Simulation summary

compound; space group; case; method; remark; result
RuRh3; Cmmm; -; optB86b-vdW; -; volume 13.7 Å3/atom
orthorhombic MgBaS₂; Cmcm, no. 63; -; PBEsol; -; effective mass of electrons 0.47 m_0
tetragonal ordered Mg₀.₂₅Hg₀.₅Zn₀.₂₅Te; P4̄m2, no. 115; -; HSE06; -; "mass per unit volume 6.247 g cm⁻³; mean distance to the closest neighbouring atom 2.763 Å; a-axis length 4.550 Å; lattice constant c 12.86 Å; average nearest-neighbor distance at the 4-coordinate Mg site 2.788 Å"
CuGaSTe; I212121; -; HSE06; -; "calculated Eg (direct) 1.392 eV; hole conductivity effective mass (directional harmonic mean) 0.277 m_0"
trigonal RuZr₂; P3̄m1, no. 164; same cell size and shape as Ta₂Ru; HSE06; -; minimum optical phonon frequency ω_min at the Γ point (imaginary modes negative) 115.3 cm⁻¹
trigonal Y₃PSe₂; P3̄m1, no. 164; same cell size and shape as Y₃PS₂; PBEsol; -; electron-phonon resistivity at 300 K 15.9 μΩ·cm
orthorhombic ordered LaPdZn₀.₅Hg₀.₅Ga₂; C222, no. 21; -; HSE06; -; ΔHf -0.73 eV/atom
tetragonal BaO₂; I4/mmm, no. 139; [100] axis strained uniaxially by -1%; PBEsol; -; minimum optical phonon frequency ω_min at the Γ point (imaginary modes negative) 166.1 cm⁻¹
tetragonal AuHfSc₂; P4/mmm, no. 123; same cell size and shape as Sc₂HfCu; WC; -; "DOS near EF (about ±0.2 eV) 0.973 states/eV per atom; mean Fermi velocity ⟨vF⟩ 3.102 10⁵ m/s"
tetragonal AlAg₅; P4/mmm, no. 123; -; vdW-DF-C09; without LO-TO splitting; highest optical phonon frequency at Γ 265 cm⁻¹
trigonal WVCN; P3m1, no. 156; [112̄0] axis strained uniaxially by +0.8%; r²SCAN; doubtful; "electron-phonon coupling strength λ 0.107; electron MFP at 300 K 17.42 nm"
tetragonal ZrHf₂CN₂; I4mm, no. 107; -; WC; -; DOS near EF (about ±0.2 eV) 0.246 states/eV per atom
tetragonal PdBaGe₃; I4mm, no. 107; at 0.5 GPa; r²SCAN-L; -; volume 22.0 Å3/atom
tetragonal ordered Hf₀.₅Zr₀.₅RuSb; P4̄m2, no. 115; [110] axis strained uniaxially by +1.2%; rVV10; -; "DOS near EF (about ±0.2 eV) 1.374 states/eV per atom; elastic strain energy 1.216 meV atom⁻¹; uniaxial stress σ (positive in tension) 1.494 GPa"
fluorite-type BaF₂; -; -3% isotropic strain within the (001) plane; PET-OMAD-S (machine-learned potential); -; "elastic strain energy 9.974 meV atom⁻¹; average of the two in-plane principal stresses (tension taken as positive) -2.783 GPa"
tetragonal CuPdAsS; P4/nmm, no. 129; -; r²SCAN; without LO-TO splitting; highest optical phonon frequency at Γ 341 cm⁻¹
rhombohedral AgSr₂O₂Cl; R3̄m, no. 166; -; PBEsol; -; volume 21.7 Å3/atom
tetragonal Pb₃S₂Se; I4/mmm, no. 139; at 4 GPa; PBEsol; -; minimum optical phonon frequency ω_min at the Γ point (imaginary modes negative) 31.51 cm⁻¹
orthorhombic CaO₂; Cmcm, no. 63; +3% isotropic strain within the (001) plane; r²SCAN; -; volume 14.7 Å3/atom
Ca3SeC3; P-6m2; -1.5% uniaxial strain along [0001]; SG4; without LO-TO splitting; highest optical phonon frequency at Γ 1732 cm⁻¹
trigonal TiTa₄CN₄; P3m1, no. 156; -; PBEsol; -; "elastic modulus C13 131.4 GPa; elastic modulus C33 811.2 GPa; elastic modulus C44 155.2 GPa; largest atomic spin magnetic moment 0.349 μB; VRH Poisson's ratio 0.244; isotropic aggregate VP 6.731 km/s"
tetragonal Zn₄Pt₂Rh; I4/mmm, no. 139; -; PET-OMat-S (machine-learned potential); doubtful: it relaxed to a cell whose proportions differ from the given one's by over 8%; "elastic modulus C44 77.73 GPa; VRH Poisson's ratio 0.328; isotropic aggregate VP 4.312 km/s; isotropic aggregate VS 2.183 km/s; elastic-constant Debye temperature TD 290.5 K"
orthorhombic Si₂Ge₃C; Imm2, no. 44; at 10 GPa; LAK; -; volume 17.1 Å3/atom
LiBS2; I-42d; -; rMS-RPBEl; -; calculated band gap Eg 2.97 eV